| compound | system | functional | remark | result |
|---|---|---|---|---|
| reaction Ru(EtCp)(dmpd)* → Ru(CH3C(CH)CHC(CH2)CH3)(EtCp)* + H* on Ru(0001) precovered with 7.5 NH per nm² | 1.59 nm² cell, dmpd: 2,4-dimethylpentadienyl | harmonic transition-state theory on r2SCAN+rVV10//rev-vdW-DF2 | the same calculation in rev-vdW-DF2 missed its lab check on clean surfaces' barriers; may be too fast, as any rise to the separated fragments isn't counted | base-10 logarithm of the forward reaction rate constant in s⁻¹ at 200 °C 9.6; base-10 logarithm of the forward reaction rate constant in s⁻¹ at 300 °C 10.2; base-10 logarithm of the forward reaction rate constant in s⁻¹ at 400 °C 10.6 |
| SiCl<sub>3</sub>F* → SiCl<sub>3</sub>* + F* on Ni/Si-terminated NiSi(111) | - | harmonic transition-state theory on rev-vdW-DF2 | this method missed its lab check on barriers; the path may rise further; only an estimate, as no saddle converged | base-10 logarithm of the forward reaction rate constant in s⁻¹ at 200 °C 1.6; base-10 logarithm of the forward reaction rate constant in s⁻¹ at 300 °C 3.5; base-10 logarithm of the forward reaction rate constant in s⁻¹ at 400 °C 4.8; log10(k<sub>rev</sub>/s⁻¹) at 300 °C, per site at unit coverages -7.4; log10 of the reactive uptake coefficient per gas-surface collision at T = 300 °C -9.6 |
| surface reaction CH<sub>3</sub>NHCH<sub>2</sub>* → CH<sub>3</sub>NHCH* + H* on the Ni-terminated δ-Ni<sub>2</sub>Si(100) surface (axes b < a < c) | - | harmonic transition-state theory on RPBE//rev-vdW-DF2 | - | base-10 logarithm of the forward reaction rate constant in s⁻¹ at 200 °C 5.8; base-10 logarithm of the forward reaction rate constant in s⁻¹ at 300 °C 7.1; base-10 logarithm of the forward reaction rate constant in s⁻¹ at 400 °C 8.1; log10(k<sub>rev</sub>/s⁻¹) at 300 °C, per site at unit coverages 9.0 |
| reaction Ir(acac)(CO)2* → Ir(CH3C(O)CC(CH3)O)(CO)2* + H* on Ir(111) | acac: acetylacetonate | harmonic transition-state theory on optB88-vdW//rev-vdW-DF2 | the same calculation in rev-vdW-DF2 missed its lab check on barriers | base-10 logarithm of the forward reaction rate constant in s⁻¹ at 200 °C 0.9; base-10 logarithm of the forward reaction rate constant in s⁻¹ at 300 °C 2.8; base-10 logarithm of the forward reaction rate constant in s⁻¹ at 400 °C 4.2; log10(k<sub>rev</sub>/s⁻¹) at 300 °C, per site at unit coverages 2.4; log10 of the reactive uptake coefficient per gas-surface collision at T = 300 °C 0.0 |
| reaction Si3H8* → SiH3SiH2* + SiH3* on Si-terminated tetragonal MoSi2(112) precovered with 16.9 Si per nm² | surface cell area 1.24 nm² | harmonic transition-state theory on rev-vdW-DF2 | this method missed its lab check on clean surfaces' barriers; the surface itself rearranges; the layer rearranges into a lower form than its reference; the layer has a lower arrangement that the search missed; counts from the reactant's rearranged layer | base-10 logarithm of the forward reaction rate constant in s⁻¹ at 200 °C 4.6; base-10 logarithm of the forward reaction rate constant in s⁻¹ at 300 °C 6.0; base-10 logarithm of the forward reaction rate constant in s⁻¹ at 400 °C 6.9; log10(k<sub>rev</sub>/s⁻¹) at 300 °C, per site at unit coverages -6.0 |
| reaction cyclo[CH2CH2CH2CH2CH2CH2]* → cyclo[CH2CH2CH2CH2CH2CH]* + H* on Mo/N-terminated β-Mo2N(001) | - | harmonic transition-state theory on rev-vdW-DF2 | this method missed its lab check on barriers | base-10 logarithm of the forward reaction rate constant in s⁻¹ at 200 °C 5.9; base-10 logarithm of the forward reaction rate constant in s⁻¹ at 300 °C 7.0; base-10 logarithm of the forward reaction rate constant in s⁻¹ at 400 °C 7.7; log10(k<sub>rev</sub>/s⁻¹) at 300 °C, per site at unit coverages 5.4; log10 of the reactive uptake coefficient per gas-surface collision at T = 300 °C -2.6 |
| Br atom transfer from adsorbed SiBr<sub>2</sub>CH<sub>3</sub> to the Si-terminated C54-TiSi<sub>2</sub>(111) surface, leaving SiBrCH<sub>3</sub>* | - | harmonic transition-state theory on rev-vdW-DF2 | this method missed its lab check on barriers | base-10 logarithm of the forward reaction rate constant in s⁻¹ at 200 °C 11.6; base-10 logarithm of the forward reaction rate constant in s⁻¹ at 300 °C 11.8; base-10 logarithm of the forward reaction rate constant in s⁻¹ at 400 °C 11.9; log10(k<sub>rev</sub>/s⁻¹) at 300 °C, per site at unit coverages 10.9 |
| splitting of CHCCC* into co-products CHC* and C2* on the (321) face of molybdenum | - | harmonic transition-state theory on RPBE//rev-vdW-DF2 | - | base-10 logarithm of the forward reaction rate constant in s⁻¹ at 200 °C 9.2; base-10 logarithm of the forward reaction rate constant in s⁻¹ at 300 °C 9.9; base-10 logarithm of the forward reaction rate constant in s⁻¹ at 400 °C 10.4; log10(k<sub>rev</sub>/s⁻¹) at 300 °C, per site at unit coverages 1.9 |
| reaction tmm* → CH2C(CH)CH2* + H* on Si-terminated tetragonal WSi2(112) | tmm: trimethylenemethane | harmonic transition-state theory on RPBE//rev-vdW-DF2 | - | base-10 logarithm of the forward reaction rate constant in s⁻¹ at 200 °C -1.2; base-10 logarithm of the forward reaction rate constant in s⁻¹ at 300 °C 1.2; base-10 logarithm of the forward reaction rate constant in s⁻¹ at 400 °C 3.0; log10(k<sub>rev</sub>/s⁻¹) at 300 °C, per site at unit coverages 3.8 |
| the reaction Ta(NH2)I* + H* → Ta(NH2)* + HI* on N-terminated ε-TaN(10-11) | - | harmonic transition-state theory on rev-vdW-DF2 | this method missed its lab check on barriers; only an estimate, as no saddle converged | log10 of the forward rate constant in site⁻¹ s⁻¹ at 200 °C and unit coverages -12.8; log10 of the forward rate constant in site⁻¹ s⁻¹ at 300 °C and unit coverages -8.3; log10 of the forward rate constant in site⁻¹ s⁻¹ at 400 °C and unit coverages -5.2; log10(k<sub>rev</sub>/s⁻¹) at 300 °C, per site at unit coverages 13.0 |
| TaBr<sub>5</sub>* + Si* → TaBr<sub>4</sub>* + SiBr* on Si-terminated TaSi<sub>2</sub>(10-12) | - | harmonic transition-state theory on RPBE//rev-vdW-DF2 | the barrier may be far too high, as the path may not begin at the reactant's lowest pose | log10 of the forward rate constant in site⁻¹ s⁻¹ at 200 °C and unit coverages -1.9; log10 of the forward rate constant in site⁻¹ s⁻¹ at 300 °C and unit coverages 0.7; log10 of the forward rate constant in site⁻¹ s⁻¹ at 400 °C and unit coverages 2.5; log10(k<sub>rev</sub>/s⁻¹) at 300 °C, per site at unit coverages -7.2 |
| surface reaction SiCl<sub>2</sub>F<sub>2</sub>* → SiClF<sub>2</sub>* + Cl* on the Si-terminated MnP-type RhSi(011) surface (axes b < a < c) | - | harmonic transition-state theory on r2SCAN+rVV10//rev-vdW-DF2 | the same calculation in rev-vdW-DF2 missed its lab check on barriers | base-10 logarithm of the forward reaction rate constant in s⁻¹ at 200 °C 3.9; base-10 logarithm of the forward reaction rate constant in s⁻¹ at 300 °C 5.4; base-10 logarithm of the forward reaction rate constant in s⁻¹ at 400 °C 6.4; log10(k<sub>rev</sub>/s⁻¹) at 300 °C, per site at unit coverages -6.7; log10 of the reactive uptake coefficient per gas-surface collision at T = 300 °C -7.1 |
| AlH<sub>3</sub>I_ads → AlH<sub>2</sub>I_ads + H_ads on aluminum-terminated Al<sub>3</sub>Ti(110) | - | harmonic transition-state theory on RPBE//rev-vdW-DF2 | - | base-10 logarithm of the forward reaction rate constant in s⁻¹ at 200 °C 12.3; base-10 logarithm of the forward reaction rate constant in s⁻¹ at 300 °C 12.5; base-10 logarithm of the forward reaction rate constant in s⁻¹ at 400 °C 12.7; log10(k<sub>rev</sub>/s⁻¹) at 300 °C, per site at unit coverages 11.7 |
| dissociation of cyclo[CH<sub>2</sub>CH<sub>2</sub>CH<sub>2</sub>CHCHCH]* into chd* and H* on the Co(0001) surface | chd: 1,3-cyclohexadiene | harmonic transition-state theory on rev-vdW-DF2 | this method missed its lab check on barriers | base-10 logarithm of the forward reaction rate constant in s⁻¹ at 200 °C 9.9; base-10 logarithm of the forward reaction rate constant in s⁻¹ at 300 °C 10.4; base-10 logarithm of the forward reaction rate constant in s⁻¹ at 400 °C 10.9; log10(k<sub>rev</sub>/s⁻¹) at 300 °C, per site at unit coverages 8.0 |
| reaction AlH(N(CH3)2)2* → Al(N(CH3)2)2* + H* on Al-terminated γ-TiAl(110) | - | harmonic transition-state theory on optB88-vdW//rev-vdW-DF2 | the same calculation in rev-vdW-DF2 missed its lab check on barriers | base-10 logarithm of the forward reaction rate constant in s⁻¹ at 200 °C 11.3; base-10 logarithm of the forward reaction rate constant in s⁻¹ at 300 °C 11.8; base-10 logarithm of the forward reaction rate constant in s⁻¹ at 400 °C 12.2; log10(k<sub>rev</sub>/s⁻¹) at 300 °C, per site at unit coverages 8.6; log10 of the reactive uptake coefficient per gas-surface collision at T = 300 °C 0.0 |
| RuO(OH)_ads → RuO<sub>2</sub>_ads + H_ads on aluminum-terminated RuAl(100) | - | harmonic transition-state theory on rev-vdW-DF2 | this method missed its lab check on barriers | base-10 logarithm of the forward reaction rate constant in s⁻¹ at 200 °C 3.6; base-10 logarithm of the forward reaction rate constant in s⁻¹ at 300 °C 5.2; base-10 logarithm of the forward reaction rate constant in s⁻¹ at 400 °C 6.3; log10(k<sub>rev</sub>/s⁻¹) at 300 °C, per site at unit coverages 4.9 |
| acac_ad + HCOOH_ad → Hacac_ad + HCOO_ad on the (211) surface of Rh | Hacac: acetylacetone (enol), acac: acetylacetonate | harmonic transition-state theory on optB88-vdW//rev-vdW-DF2 | the same calculation in rev-vdW-DF2 missed its lab check on barriers; the saddle has no imaginary mode on a rigid slab; the barrier may be too low, as DFT didn't follow the whole path; the saddle is mainly another motion than the bond's breaking | log10 of the forward rate constant in site⁻¹ s⁻¹ at 200 °C and unit coverages 10.0; log10 of the forward rate constant in site⁻¹ s⁻¹ at 300 °C and unit coverages 10.2; log10 of the forward rate constant in site⁻¹ s⁻¹ at 400 °C and unit coverages 10.4; log10(k<sub>rev</sub>/s⁻¹) at 300 °C, per site at unit coverages 6.5 |
| surface decomposition of CH<sub>3</sub>NH* to CH<sub>2</sub>NH* + H* on the Al termination of θ-CuAl<sub>2</sub>(001) | - | harmonic transition-state theory on rev-vdW-DF2 | this method missed its lab check on barriers; the barrier may be too low, as DFT didn't follow the whole path | base-10 logarithm of the forward reaction rate constant in s⁻¹ at 200 °C -0.7; base-10 logarithm of the forward reaction rate constant in s⁻¹ at 300 °C 1.7; base-10 logarithm of the forward reaction rate constant in s⁻¹ at 400 °C 3.4; log10(k<sub>rev</sub>/s⁻¹) at 300 °C, per site at unit coverages 1.5 |
| reaction of adsorbed N,N'-diisopropylacetamidinate with adsorbed N<sub>2</sub>H<sub>4</sub> to give adsorbed N,N'-diisopropylacetamidine and adsorbed NH<sub>2</sub>NH on Cu(111) | HiPr-amd: N,N'-diisopropylacetamidine, iPr-amd: N,N'-diisopropylacetamidinate | harmonic transition-state theory on rev-vdW-DF2 | this method missed its lab check on barriers | log10 of the forward rate constant in site⁻¹ s⁻¹ at 200 °C and unit coverages 6.5; log10 of the forward rate constant in site⁻¹ s⁻¹ at 300 °C and unit coverages 7.3; log10 of the forward rate constant in site⁻¹ s⁻¹ at 400 °C and unit coverages 7.9; log10(k<sub>rev</sub>/s⁻¹) at 300 °C, per site at unit coverages 7.3 |
| Al(C<sub>2</sub>H<sub>5</sub>)F<sub>2</sub>* → Al(C<sub>2</sub>H<sub>5</sub>)F* + F* on Al/Ni-terminated NiAl(110) | - | harmonic transition-state theory on rev-vdW-DF2 | this method missed its lab check on barriers | base-10 logarithm of the forward reaction rate constant in s⁻¹ at 200 °C 5.9; base-10 logarithm of the forward reaction rate constant in s⁻¹ at 300 °C 7.2; base-10 logarithm of the forward reaction rate constant in s⁻¹ at 400 °C 8.1; log10(k<sub>rev</sub>/s⁻¹) at 300 °C, per site at unit coverages 12.4; log10 of the reactive uptake coefficient per gas-surface collision at T = 300 °C 0.0 |
| the reaction HCOOH* → HCO* + OH* on W(110) | - | harmonic transition-state theory on rev-vdW-DF2 | this method missed its lab check on barriers | base-10 logarithm of the forward reaction rate constant in s⁻¹ at 200 °C 11.1; base-10 logarithm of the forward reaction rate constant in s⁻¹ at 300 °C 11.5; base-10 logarithm of the forward reaction rate constant in s⁻¹ at 400 °C 11.8; log10(k<sub>rev</sub>/s⁻¹) at 300 °C, per site at unit coverages -2.4; log10 of the reactive uptake coefficient per gas-surface collision at T = 300 °C 0.0 |
| the reaction CO* → C* + O* on Si-terminated IrSi(011) (axes b < a < c) | - | harmonic transition-state theory on r2SCAN+rVV10//rev-vdW-DF2 | the same calculation in rev-vdW-DF2 missed its lab check on barriers | base-10 logarithm of the forward reaction rate constant in s⁻¹ at 200 °C -15.1; base-10 logarithm of the forward reaction rate constant in s⁻¹ at 300 °C -10.2; base-10 logarithm of the forward reaction rate constant in s⁻¹ at 400 °C -6.8; log10(k<sub>rev</sub>/s⁻¹) at 300 °C, per site at unit coverages 4.4; log10 of the reactive uptake coefficient per gas-surface collision at T = 300 °C -12.7 |
| SiN(a) → N(a) + Si(a) dissociation step on the Al/Rh-terminated RhAl(110) facet | - | harmonic transition-state theory on rev-vdW-DF2 | this method missed its lab check on barriers; only an estimate, as no saddle converged | base-10 logarithm of the forward reaction rate constant in s⁻¹ at 200 °C 0.5; base-10 logarithm of the forward reaction rate constant in s⁻¹ at 300 °C 2.7; base-10 logarithm of the forward reaction rate constant in s⁻¹ at 400 °C 4.2; log10(k<sub>rev</sub>/s⁻¹) at 300 °C, per site at unit coverages 7.1 |
| reaction ScCl(a) → Sc(a) + Cl(a) on Al<sub>3</sub>Sc(111) with a mixed Al/Sc termination | - | harmonic transition-state theory on r2SCAN+rVV10//rev-vdW-DF2 | the same calculation in rev-vdW-DF2 missed its lab check on barriers; the saddle has no imaginary mode on a rigid slab | base-10 logarithm of the forward reaction rate constant in s⁻¹ at 200 °C 0.9; base-10 logarithm of the forward reaction rate constant in s⁻¹ at 300 °C 2.9; base-10 logarithm of the forward reaction rate constant in s⁻¹ at 400 °C 4.3; log10(k<sub>rev</sub>/s⁻¹) at 300 °C, per site at unit coverages 12.3 |